Simulation summary

- tetragonal SrAg2Si2 (I4/mmm), DFT-r2SCAN optimised crystal structure: HSE06 + Boltzmann transport with a constant relaxation time (remark: the same calculation in r2SCAN missed its lab check on Hall coefficients for a constant mean free path; a component's sign depends on the scattering that is assumed) weak-field ordinary Hall coefficient at 295 K with the magnetic field along the a axis -1.00 ×10⁻¹⁰ m³/C, 295 K low-field ordinary Hall coefficient (B along c, electrons negative, holes positive) -0.305 ×10⁻¹⁰ m³/C, orientationally averaged weak-field ordinary Hall coefficient at 295 K -0.769 ×10⁻¹⁰ m³/C
- NiH (Fm-3m), r2SCAN structure: PBEsol + Boltzmann transport with a constant relaxation time (remark: the same calculation in r2SCAN missed its lab check on Hall coefficients for a constant mean free path) ordinary Hall coefficient for ωcτ ≪ 1 at 295 K (RH < 0 for electrons) -0.806 ×10⁻¹⁰ m³/C
- C15 LaPt2 (Fd-3m), DFT-r2SCAN optimised crystal structure: PBEsol + Boltzmann transport with a constant mean free path (remark: the same calculation in r2SCAN missed its lab check) ordinary Hall coefficient for ωcτ ≪ 1 at 295 K (RH < 0 for electrons) 18.7 ×10⁻¹⁰ m³/C
- orthorhombic NaBa2O (Cmme), geometry optimized at the r²SCAN level, axis convention a < c < b: PBEsol + Boltzmann transport with a constant relaxation time (remark: the same calculation in r2SCAN missed its lab check on Hall coefficients for a constant mean free path; without dispersion, so weakly bound layers or chains may lie too far apart) weak-field ordinary Hall coefficient at 295 K with the magnetic field along the a axis 5.42 ×10⁻¹⁰ m³/C, 295 K ordinary Hall coeff. (low field, B along b, − for electrons, + for holes) -10.4 ×10⁻¹⁰ m³/C, 295 K low-field ordinary Hall coefficient (B along c, electrons negative, holes positive) -7.76 ×10⁻¹⁰ m³/C, orientationally averaged weak-field ordinary Hall coefficient at 295 K -4.26 ×10⁻¹⁰ m³/C
- B2 TiFe: PBEsol + Boltzmann transport with electron-phonon scattering (remark: the same calculation in r2SCAN missed its lab check on Hall coefficients for a constant mean free path) ordinary Hall coefficient for ωcτ ≪ 1 at 295 K (RH < 0 for electrons) 10.9 ×10⁻¹⁰ m³/C, phonon-limited Hall mobility μH at 295 K 150 cm²/(V s)
- HfRuSi (Ima2), r2SCAN structure, axes c < a < b: r2SCAN + spin-orbit coupling + Boltzmann transport with a constant relaxation time (remark: the same calculation in r2SCAN missed its lab check on Hall coefficients for a constant mean free path; so anisotropic that a polycrystal's value can lie far from the mean) weak-field ordinary Hall coefficient at 295 K with the magnetic field along the a axis 7.77 ×10⁻¹⁰ m³/C, 295 K ordinary Hall coeff. (low field, B along b, − for electrons, + for holes) 4.35 ×10⁻¹⁰ m³/C, 295 K low-field ordinary Hall coefficient (B along c, electrons negative, holes positive) -3.61 ×10⁻¹⁰ m³/C, orientationally averaged weak-field ordinary Hall coefficient at 295 K 2.84 ×10⁻¹⁰ m³/C
- tetragonal SrAuSi3 (I4mm), DFT-r2SCAN optimised crystal structure: r2SCAN + Boltzmann transport with a constant mean free path (remark: this method missed its lab check; so anisotropic that a polycrystal's value can lie far from the mean) weak-field ordinary Hall coefficient at 295 K with the magnetic field along the a axis 8.17 ×10⁻¹⁰ m³/C, 295 K low-field ordinary Hall coefficient (B along c, electrons negative, holes positive) 7.16 ×10⁻¹⁰ m³/C, orientationally averaged weak-field ordinary Hall coefficient at 295 K 7.83 ×10⁻¹⁰ m³/C
- famatinite-type Cu3AsSe4, DFT-r2SCAN optimised crystal structure: LAK + Boltzmann transport with a constant relaxation time (remark: the same calculation in r2SCAN missed its lab check on Hall coefficients for a constant mean free path; a component's sign depends on the scattering that is assumed) weak-field ordinary Hall coefficient at 295 K with the magnetic field along the a axis -0.555 ×10⁻¹⁰ m³/C, 295 K low-field ordinary Hall coefficient (B along c, electrons negative, holes positive) -11.8 ×10⁻¹⁰ m³/C, orientationally averaged weak-field ordinary Hall coefficient at 295 K -4.31 ×10⁻¹⁰ m³/C
- Cu3Au-type LiAu3: RPBE + Boltzmann transport with electron-phonon scattering (remark: the same calculation in r2SCAN missed its lab check on Hall coefficients for a constant mean free path; may not be converged) ordinary Hall coefficient for ωcτ ≪ 1 at 295 K (RH < 0 for electrons) 0.870 ×10⁻¹⁰ m³/C, phonon-limited Hall mobility μH at 295 K 10 cm²/(V s)
- Chevrel LiMo6Se8, DFT-r2SCAN optimised crystal structure: PBEsol + Boltzmann transport with a constant relaxation time (remark: the same calculation in r2SCAN missed its lab check on Hall coefficients for a constant mean free path; the mean Hall coefficient's sign depends on the scattering that is assumed) weak-field ordinary Hall coefficient at 295 K with the magnetic field along the a axis -7.03 ×10⁻¹⁰ m³/C, 295 K low-field ordinary Hall coefficient (B along c, electrons negative, holes positive) -7.08 ×10⁻¹⁰ m³/C, orientationally averaged weak-field ordinary Hall coefficient at 295 K -7.04 ×10⁻¹⁰ m³/C
- B32 sodium thallide, DFT-r2SCAN optimised crystal structure: r2SCAN + spin-orbit coupling + Boltzmann transport with a constant mean free path (remark: the same calculation in r2SCAN missed its lab check; the lattice has imaginary phonons at 295 K in one or more functionals) ordinary Hall coefficient for ωcτ ≪ 1 at 295 K (RH < 0 for electrons) -51.5 ×10⁻¹⁰ m³/C
- nickelphosphide (trinickel phosphide), DFT-r2SCAN optimised crystal structure: HSE06 + Boltzmann transport with a constant mean free path (remark: the same calculation in r2SCAN missed its lab check; so anisotropic that a polycrystal's value can lie far from the mean) weak-field ordinary Hall coefficient at 295 K with the magnetic field along the a axis 0.085 ×10⁻¹⁰ m³/C, 295 K low-field ordinary Hall coefficient (B along c, electrons negative, holes positive) 0.562 ×10⁻¹⁰ m³/C, orientationally averaged weak-field ordinary Hall coefficient at 295 K 0.244 ×10⁻¹⁰ m³/C
- orthorhombic ScRhGe (Pnma), r2SCAN-relaxed structure, b < a < c: r2SCAN + Boltzmann transport with a constant relaxation time (remark: this method missed its lab check on Hall coefficients for a constant mean free path; the mean Hall coefficient's sign depends on the scattering that is assumed) weak-field ordinary Hall coefficient at 295 K with the magnetic field along the a axis 4.48 ×10⁻¹⁰ m³/C, 295 K ordinary Hall coeff. (low field, B along b, − for electrons, + for holes) 2.70 ×10⁻¹⁰ m³/C, 295 K low-field ordinary Hall coefficient (B along c, electrons negative, holes positive) -3.63 ×10⁻¹⁰ m³/C, orientationally averaged weak-field ordinary Hall coefficient at 295 K 1.19 ×10⁻¹⁰ m³/C
- rhombohedral Cs4Au7Sn2 (R-3m), DFT-r2SCAN optimised crystal structure: HSE06 + Boltzmann transport with a constant mean free path (remark: the same calculation in r2SCAN missed its lab check; a component's sign depends on the scattering that is assumed) weak-field ordinary Hall coefficient at 295 K with the magnetic field along the a axis 0.195 ×10⁻¹⁰ m³/C, 295 K low-field ordinary Hall coefficient (B along c, electrons negative, holes positive) -38.9 ×10⁻¹⁰ m³/C, orientationally averaged weak-field ordinary Hall coefficient at 295 K -12.8 ×10⁻¹⁰ m³/C
- NaCl-type yttrium monosulfide, DFT-r2SCAN optimised crystal structure: HSE06 + Boltzmann transport with a constant relaxation time (remark: the same calculation in r2SCAN missed its lab check on Hall coefficients for a constant mean free path) ordinary Hall coefficient for ωcτ ≪ 1 at 295 K (RH < 0 for electrons) -2.24 ×10⁻¹⁰ m³/C
- hexagonal YMgAg (P-62m), DFT-r2SCAN optimised crystal structure: HSE06 + Boltzmann transport with a constant mean free path (remark: the same calculation in r2SCAN missed its lab check; so anisotropic that a polycrystal's value can lie far from the mean) weak-field ordinary Hall coefficient at 295 K with the magnetic field along the a axis 1.46 ×10⁻¹⁰ m³/C, 295 K low-field ordinary Hall coefficient (B along c, electrons negative, holes positive) 4.04 ×10⁻¹⁰ m³/C, orientationally averaged weak-field ordinary Hall coefficient at 295 K 2.32 ×10⁻¹⁰ m³/C
- orthorhombic Ca2Zn3Sn6 (Cmcm), r2SCAN cell and atomic positions, with b > a > c: PBEsol + Boltzmann transport with a constant mean free path (remark: the same calculation in r2SCAN missed its lab check; the mean Hall coefficient's sign depends on the scattering that is assumed) weak-field ordinary Hall coefficient at 295 K with the magnetic field along the a axis 9.14 ×10⁻¹⁰ m³/C, 295 K ordinary Hall coeff. (low field, B along b, − for electrons, + for holes) -6.74 ×10⁻¹⁰ m³/C, 295 K low-field ordinary Hall coefficient (B along c, electrons negative, holes positive) 5.55 ×10⁻¹⁰ m³/C, orientationally averaged weak-field ordinary Hall coefficient at 295 K 2.65 ×10⁻¹⁰ m³/C
- hexagonal Nb3Te4 (P6_3/m), DFT-r2SCAN optimised crystal structure: LAK + Boltzmann transport with a constant mean free path (remark: the same calculation in r2SCAN missed its lab check; without dispersion, so weakly bound layers or chains may lie too far apart; a component's sign depends on the scattering that is assumed; so anisotropic that a polycrystal's value can lie far from the mean; numerically unsure, as it hardly conducts in one direction) weak-field ordinary Hall coefficient at 295 K with the magnetic field along the a axis 1.88 ×10⁻¹⁰ m³/C, 295 K low-field ordinary Hall coefficient (B along c, electrons negative, holes positive) 27.3 ×10⁻¹⁰ m³/C, orientationally averaged weak-field ordinary Hall coefficient at 295 K 10.3 ×10⁻¹⁰ m³/C
- cubic antiperovskite La3AlN, DFT-r2SCAN optimised crystal structure: LAK + Boltzmann transport with a constant mean free path (remark: the same calculation in r2SCAN missed its lab check; without dispersion, so weakly bound layers or chains may lie too far apart) ordinary Hall coefficient for ωcτ ≪ 1 at 295 K (RH < 0 for electrons) -4.72 ×10⁻¹⁰ m³/C
- LuNiAl2 (Cmcm), r2SCAN structure, axes a < c < b: r2SCAN + spin-orbit coupling + Boltzmann transport with a constant mean free path (remark: the same calculation in r2SCAN missed its lab check; a component's sign depends on the scattering that is assumed; so anisotropic that a polycrystal's value can lie far from the mean) weak-field ordinary Hall coefficient at 295 K with the magnetic field along the a axis 1.26 ×10⁻¹⁰ m³/C, 295 K ordinary Hall coeff. (low field, B along b, − for electrons, + for holes) 4.41 ×10⁻¹⁰ m³/C, 295 K low-field ordinary Hall coefficient (B along c, electrons negative, holes positive) 2.54 ×10⁻¹⁰ m³/C, orientationally averaged weak-field ordinary Hall coefficient at 295 K 2.74 ×10⁻¹⁰ m³/C
- tetragonal ZrCuGeAs (P4/nmm), DFT-r2SCAN optimised crystal structure: LAK + Boltzmann transport with a constant relaxation time (remark: the same calculation in r2SCAN missed its lab check on Hall coefficients for a constant mean free path; a component's sign depends on the scattering that is assumed; so anisotropic that a polycrystal's value can lie far from the mean) weak-field ordinary Hall coefficient at 295 K with the magnetic field along the a axis -10.8 ×10⁻¹⁰ m³/C, 295 K low-field ordinary Hall coefficient (B along c, electrons negative, holes positive) 3.60 ×10⁻¹⁰ m³/C, orientationally averaged weak-field ordinary Hall coefficient at 295 K -6.03 ×10⁻¹⁰ m³/C
- tetragonal LaRh2B2C (I4/mmm), DFT-r2SCAN optimised crystal structure: LAK + Boltzmann transport with a constant relaxation time (remark: the same calculation in r2SCAN missed its lab check on Hall coefficients for a constant mean free path) weak-field ordinary Hall coefficient at 295 K with the magnetic field along the a axis 0.185 ×10⁻¹⁰ m³/C, 295 K low-field ordinary Hall coefficient (B along c, electrons negative, holes positive) 1.83 ×10⁻¹⁰ m³/C, orientationally averaged weak-field ordinary Hall coefficient at 295 K 0.734 ×10⁻¹⁰ m³/C
- cubic Y3Ni6Al2 (Im-3m), DFT-r2SCAN optimised crystal structure: r2SCAN + Boltzmann transport with a constant relaxation time (remark: this method missed its lab check on Hall coefficients for a constant mean free path; the mean Hall coefficient's sign depends on the scattering that is assumed) ordinary Hall coefficient for ωcτ ≪ 1 at 295 K (RH < 0 for electrons) -0.751 ×10⁻¹⁰ m³/C
- Re3P4 (C2/m), r2SCAN structure, axes b < c < a: PBEsol + Boltzmann transport with a constant mean free path (remark: the same calculation in r2SCAN missed its lab check; the mean Hall coefficient's sign depends on the scattering that is assumed; so anisotropic that a polycrystal's value can lie far from the mean) orientationally averaged weak-field ordinary Hall coefficient at 295 K -1.38 ×10⁻¹⁰ m³/C